NaIn2VCl6 [Pnnm] by r²SCAN+U+rVV10 → heat of formation -1.4 eV/atom
RbOH·3H2O [P21/c] by r²SCAN+rVV10 → heat of formation -1.2 eV/atom
PtGa2Cl8 [C2/m] by r²SCAN+rVV10 → heat of formation -1.1 eV/atom
Co2ClF3 [C2/m] by r²SCAN+U+rVV10 → heat of formation -1.9 eV/atom
Ag3Au3Al2 [P-62m] by r2SCAN → heat of formation -0.2 eV/atom
ThGeO4 [I41/a] by r2SCAN → heat of formation -3.0 eV/atom
RbTl3Pu2Se6 [C2/m] by r²SCAN+rVV10 → heat of formation -1.2 eV/atom
Hf2Co3Al [P63/mmc] by r2SCAN → heat of formation -0.4 eV/atom
Ba2TeS [P63/mmc] by r²SCAN+rVV10 → heat of formation -2.2 eV/atom
BiInS2 [R3m] by r²SCAN+rVV10 → heat of formation -0.4 eV/atom
SrCaAuSi3 [Fmmm] by r2SCAN → heat of formation -0.7 eV/atom
Rb4CuCd3F12 [I4/mmm] by r²SCAN+U → heat of formation -2.6 eV/atom